[HSE06+rVV10 on r²SCAN+rVV10 geometries] Ni adatom on free-standing single-layer hexagonal BN with a four-atom vacancy (one N plus its three nearest neighbours) and 6 O-substituted rim atoms (remark: the same calculation in r2SCAN+rVV10 missed its lab check): E_sheet + E_free atom − E_sheet+atom at the most stable site = 0.50 eV, E_TS (through-sheet penetration, free atom = 0) = -0.05 eV, energy at the most stable site relative to an adatom on the pristine sheet = -0.27 eV, relative energy of the pass-through transition state (zero: adatom on pristine sheet) = 0.19 eV
[RPBE on r²SCAN+rVV10 geometries] one ruthenium atom on an unsupported hexagonal BN monolayer with a 21.8° tilt boundary of five- and seven-membered rings, with N-N bonds (remark: the same calculation in r2SCAN+rVV10 missed its lab check): E_sheet + E_free atom − E_sheet+atom at the most stable site = 1.72 eV, energy at the most stable site relative to an adatom on the pristine sheet = -1.37 eV
[RPBE on r²SCAN+rVV10 geometries] one Ti atom on free-standing monolayer 1H-MoS2 with two neighbouring empty S columns (remark: the same calculation in r2SCAN+rVV10 missed its lab check): E_sheet + E_free atom − E_sheet+atom at the most stable site = 5.04 eV, E_TS (through-sheet penetration, free atom = 0) = -3.15 eV, energy at the most stable site relative to an adatom on the pristine sheet = -2.96 eV, relative energy of the pass-through transition state (zero: adatom on pristine sheet) = -1.07 eV
[rev-vdW-DF2 on r²SCAN+rVV10 geometries] one Co adatom on unsupported graphene with a double vacancy whose 4 dangling bonds are each capped by one H (remark: the same calculation in r2SCAN+rVV10 missed its lab check): E_sheet + E_free atom − E_sheet+atom at the most stable site = 2.40 eV, E_TS (through-sheet penetration, free atom = 0) = -1.06 eV, energy at the most stable site relative to an adatom on the pristine sheet = -1.62 eV, relative energy of the pass-through transition state (zero: adatom on pristine sheet) = -0.28 eV
[HSE06+rVV10 on r²SCAN+rVV10 geometries] one Na atom on free-standing pristine monolayer 1T-PtSe2 (remark: the same calculation in r2SCAN+rVV10 missed its lab check): E_sheet + E_free atom − E_sheet+atom at the most stable site = 1.61 eV, E_TS (through-sheet penetration, free atom = 0) = 2.71 eV
[HSE06+rVV10 on r²SCAN+rVV10 geometries] one Ti atom on a free-standing octahedral (1T) PtSe2 monolayer missing one Se atom from the upper face and a nearest Se atom from the lower face (remark: the same calculation in r2SCAN+rVV10 missed its lab check; a lower state that displaces an atom of the sheet isn't counted): E_sheet + E_free atom − E_sheet+atom at the most stable site = 6.13 eV
[RPBE on rescaled r²SCAN geometries] NiSi (nickel monosilicide) (Pnma, orthorhombic), pair of substitutional platinum atoms on the Ni sublattice, MnP structure, 96-atom host supercell, relaxed distance 3.88 Å, ideal site distance 3.85 Å, 2 common host neighbors (remark: not checked against measurements): E_b (positive if bound) = -0.008 eV
[r²SCAN+rVV10] single calcium atom on free-standing graphene with a V2(555-777) defect (remark: this method missed its lab check): E_sheet + E_free atom − E_sheet+atom at the most stable site = 3.37 eV, E_TS (through-sheet penetration, free atom = 0) = 5.15 eV, formation energy at the most stable site, referenced to bulk Ca = -1.13 eV, transition-state energy for passing through the sheet, relative to bulk Ca = 7.38 eV, energy at the most stable site relative to an adatom on the pristine sheet = -2.18 eV, relative energy of the pass-through transition state (zero: adatom on pristine sheet) = 6.34 eV
[rev-vdW-DF2] single W atom on free-standing monolayer 1H-TaS2 with a single Ta vacancy (remark: the same calculation in r2SCAN+rVV10 missed its lab check): E_sheet + E_free atom − E_sheet+atom at the most stable site = 13.45 eV, formation energy at the most stable site, referenced to bulk W = -4.71 eV, energy at the most stable site relative to an adatom on the pristine sheet = -7.19 eV
[r²SCAN+rVV10] one Ta atom on free-standing monolayer 1T-SnS2 with one S vacancy in the upper face (remark: this method missed its lab check; may not be converged): E_sheet + E_free atom − E_sheet+atom at the most stable site = 9.02 eV, E_TS (through-sheet penetration, free atom = 0) = -6.19 eV, formation energy at the most stable site, referenced to bulk Ta = -0.71 eV, transition-state energy for passing through the sheet, relative to bulk Ta = 2.11 eV, energy at the most stable site relative to an adatom on the pristine sheet = -1.96 eV, relative energy of the pass-through transition state (zero: adatom on pristine sheet) = 0.87 eV
[HSE06+rVV10 on r²SCAN+rVV10 geometries] single Pt atom on suspended h-BN monolayer with a tetravacancy centred on one N whose 6 edge atoms are each terminated by one H (remark: the same calculation in r2SCAN+rVV10 missed its lab check): E_sheet + E_free atom − E_sheet+atom at the most stable site = 1.73 eV, E_TS (through-sheet penetration, free atom = 0) = -0.49 eV, energy at the most stable site relative to an adatom on the pristine sheet = -0.18 eV, relative energy of the pass-through transition state (zero: adatom on pristine sheet) = 1.06 eV
[r²SCAN] CuAl2 (I4/mcm), Mo-O pair (Mo on Al's site and interstitial O), θ phase structure, 96-site supercell, 3.88 Å apart, sharing no host neighbours, O beside 4 Al (remark: not checked against measurements; the interaction reaches far, so further shells and periodic images may matter): E_b (positive if bound) = -0.101 eV
[rev-vdW-DF2 on r²SCAN+rVV10 geometries] one Fe atom on unsupported monolayer 1H-MoS2 with a 21.8° tilt boundary of pentagon-heptagon pairs, S-S bonded (remark: the same calculation in r2SCAN+rVV10 missed its lab check): E_sheet + E_free atom − E_sheet+atom at the most stable site = 5.80 eV, E_TS (through-sheet penetration, free atom = 0) = -4.71 eV, energy at the most stable site relative to an adatom on the pristine sheet = -3.52 eV, relative energy of the pass-through transition state (zero: adatom on pristine sheet) = -2.42 eV
[RPBE on r²SCAN+rVV10 geometries] single Hf atom on free-standing monolayer 1H-WS2 with a V_WS6 vacancy complex (one W and its six S neighbours missing) (remark: the same calculation in r2SCAN+rVV10 missed its lab check; the empty opening is metastable): E_sheet + E_free atom − E_sheet+atom at the most stable site = 8.66 eV, E_TS (through-sheet penetration, free atom = 0) = -8.40 eV, energy at the most stable site relative to an adatom on the pristine sheet = -7.33 eV, relative energy of the pass-through transition state (zero: adatom on pristine sheet) = -7.07 eV
[RPBE on r²SCAN+rVV10 geometries] one Ru atom on free-standing pristine monolayer 1H-WSe2 (remark: the same calculation in r2SCAN+rVV10 missed its lab check): E_sheet + E_free atom − E_sheet+atom at the most stable site = 1.60 eV, E_TS (through-sheet penetration, free atom = 0) = 0.03 eV
[HSE06+rVV10 on r²SCAN+rVV10 geometries] one gallium atom on an unsupported 1T-phase PtSe2 monolayer with one selenium vacancy on the upper side (remark: the same calculation in r2SCAN+rVV10 missed its lab check; may not be converged): E_sheet + E_free atom − E_sheet+atom at the most stable site = 3.92 eV, E_TS (through-sheet penetration, free atom = 0) = -1.92 eV, energy at the most stable site relative to an adatom on the pristine sheet = -2.20 eV, relative energy of the pass-through transition state (zero: adatom on pristine sheet) = -0.20 eV
[rev-vdW-DF2 on r²SCAN+rVV10 geometries] single Zr atom on free-standing monolayer 1H-WS2 with a single W vacancy (remark: the same calculation in r2SCAN+rVV10 missed its lab check): E_sheet + E_free atom − E_sheet+atom at the most stable site = 13.33 eV, energy at the most stable site relative to an adatom on the pristine sheet = -10.83 eV
[RPBE on rescaled r²SCAN geometries] Ir (iridium) (Fm-3m, cubic), pair of substitutional aluminum atoms on the Ir sublattice, periodic simulation cell of 108 sites (remark: the same calculation in r2SCAN missed its lab check on indium's pairs in Cu and Ag): binding energy E_b in the most energetically favorable arrangement identified (positive values indicate attraction) = -0.050 eV
[RPBE on r²SCAN+rVV10 geometries] one K atom on unsupported monolayer 1H-MoS2 with a 21.8° tilt boundary of pentagon-heptagon pairs, S-S bonded (remark: the same calculation in r2SCAN+rVV10 missed its lab check): E_sheet + E_free atom − E_sheet+atom at the most stable site = 2.32 eV, E_TS (through-sheet penetration, free atom = 0) = 4.87 eV, energy at the most stable site relative to an adatom on the pristine sheet = -1.10 eV, relative energy of the pass-through transition state (zero: adatom on pristine sheet) = 6.09 eV
[RPBE on rescaled r²SCAN geometries] Cu (copper) (Fm-3m, cubic), substitutional-interstitial Al-C pair (Al on the Cu site), separated by 1.98 Å, 4 host atoms adjacent to both, 5 Cu around C, 108-site supercell (remark: not checked against measurements; may not be converged with the k-mesh): E_b (positive if bound) = 0.024 eV
[HSE06+rVV10 on r²SCAN+rVV10 geometries] Ca adatom on free-standing 1H-WS2 monolayer with a WS_3 vacancy cut from the upper face, one W removed with three of its S neighbours (remark: the same calculation in r2SCAN+rVV10 missed its lab check): E_sheet + E_free atom − E_sheet+atom at the most stable site = 4.05 eV, E_TS (through-sheet penetration, free atom = 0) = -2.88 eV, energy at the most stable site relative to an adatom on the pristine sheet = -3.09 eV, relative energy of the pass-through transition state (zero: adatom on pristine sheet) = -1.92 eV
[r²SCAN+rVV10] one Ca atom on a substrate-free GaSe single layer with an isolated Se vacancy in the uppermost Se plane (remark: this method missed its lab check; a lower state that displaces an atom of the sheet isn't counted): E_sheet + E_free atom − E_sheet+atom at the most stable site = 3.12 eV, formation energy at the most stable site, referenced to bulk Ca = -0.88 eV, energy at the most stable site relative to an adatom on the pristine sheet = -1.32 eV
[rev-vdW-DF2 on r²SCAN+rVV10 geometries] single Na adatom on free-standing monolayer h-BN with one B monovacancy under 6% biaxial tensile strain (remark: the same calculation in r2SCAN+rVV10 missed its lab check): E_sheet + E_free atom − E_sheet+atom at the most stable site = 4.11 eV, E_TS (through-sheet penetration, free atom = 0) = -2.54 eV, energy at the most stable site relative to an adatom on the pristine sheet = -3.95 eV, relative energy of the pass-through transition state (zero: adatom on pristine sheet) = -2.38 eV
[HSE06+rVV10 on r²SCAN+rVV10 geometries] one Ga atom on a free-standing octahedral (1T) HfS2 monolayer missing one S atom from the upper face and a nearest S atom from the lower face (remark: the same calculation in r2SCAN+rVV10 missed its lab check): E_sheet + E_free atom − E_sheet+atom at the most stable site = 2.41 eV, energy at the most stable site relative to an adatom on the pristine sheet = -0.21 eV
[rev-vdW-DF2 on r²SCAN+rVV10 geometries] one Cr atom on a substrate-free InSe single layer with an isolated Se vacancy in the uppermost Se plane (remark: the same calculation in r2SCAN+rVV10 missed its lab check): E_sheet + E_free atom − E_sheet+atom at the most stable site = 2.94 eV, E_TS (through-sheet penetration, free atom = 0) = -1.40 eV, energy at the most stable site relative to an adatom on the pristine sheet = -1.34 eV, relative energy of the pass-through transition state (zero: adatom on pristine sheet) = 0.20 eV
[RPBE on r²SCAN+rVV10 geometries] one K atom on a substrate-free GaSe single layer with an isolated Se vacancy in the uppermost Se plane (remark: the same calculation in r2SCAN+rVV10 missed its lab check): E_sheet + E_free atom − E_sheet+atom at the most stable site = 1.66 eV, energy at the most stable site relative to an adatom on the pristine sheet = -0.86 eV
[rev-vdW-DF2] one Ca atom on free-standing monolayer 1H-TaS2 with two S vacancies, one in each face and as close as they can be (remark: the same calculation in r2SCAN+rVV10 missed its lab check; a lower state that displaces an atom of the sheet isn't counted): E_sheet + E_free atom − E_sheet+atom at the most stable site = 4.36 eV, formation energy at the most stable site, referenced to bulk Ca = -2.49 eV, energy at the most stable site relative to an adatom on the pristine sheet = 0.45 eV
[r²SCAN+rVV10] 1H-WS2 monolayer, free-standing, with one top-side S point vacancy and one Fe atom (remark: this method missed its lab check): E_sheet + E_free atom − E_sheet+atom at the most stable site = 3.63 eV, E_TS (through-sheet penetration, free atom = 0) = 0.56 eV, formation energy at the most stable site, referenced to bulk Fe = 1.26 eV, transition-state energy for passing through the sheet, relative to bulk Fe = 5.44 eV, energy at the most stable site relative to an adatom on the pristine sheet = -1.97 eV, relative energy of the pass-through transition state (zero: adatom on pristine sheet) = 2.21 eV
[HSE06+rVV10 on r²SCAN+rVV10 geometries] one Zn atom on free-standing graphene with a divacancy whose 4 rim atoms are replaced by O (remark: the same calculation in r2SCAN+rVV10 missed its lab check): E_sheet + E_free atom − E_sheet+atom at the most stable site = 0.15 eV, E_TS (through-sheet penetration, free atom = 0) = 2.48 eV, energy at the most stable site relative to an adatom on the pristine sheet = 0.00 eV, relative energy of the pass-through transition state (zero: adatom on pristine sheet) = 2.63 eV
[rev-vdW-DF2 on r²SCAN+rVV10 geometries] single Ta atom on freestanding monolayer h-BN with a divacancy (remark: the same calculation in r2SCAN+rVV10 missed its lab check): E_sheet + E_free atom − E_sheet+atom at the most stable site = 10.13 eV, E_TS (through-sheet penetration, free atom = 0) = -9.16 eV, energy at the most stable site relative to an adatom on the pristine sheet = -9.47 eV, relative energy of the pass-through transition state (zero: adatom on pristine sheet) = -8.49 eV
[r²SCAN+rVV10] one Pt atom on free-standing graphene with a single C vacancy whose 3 rim atoms are replaced by N (remark: this method missed its lab check): E_sheet + E_free atom − E_sheet+atom at the most stable site = 3.34 eV, E_TS (through-sheet penetration, free atom = 0) = -0.95 eV, formation energy at the most stable site, referenced to bulk Pt = 2.77 eV, transition-state energy for passing through the sheet, relative to bulk Pt = 5.16 eV, energy at the most stable site relative to an adatom on the pristine sheet = -1.59 eV, relative energy of the pass-through transition state (zero: adatom on pristine sheet) = 0.80 eV
[PBEsol on rescaled r²SCAN geometries] Al (aluminium) (Fm-3m, cubic), substitutional-interstitial Mo-H pair (Mo on the Al site), separated by 1.77 Å, 3 host atoms adjacent to both, 3 Al around H, 108-site supercell (remark: not checked against measurements; takes r2SCAN's k-mesh correction, which is too large for this functional): E_b (positive if bound) = 0.074 eV